Calculated properties

With r2SCAN, we obtain for hexagonal NiSe [P63/mmc] a θD from the mean sound velocity of 252.3 K.

With r2SCAN, we obtain for NbCo2Al [P4/mmm] a ΔEf of -0.3 eV per atom.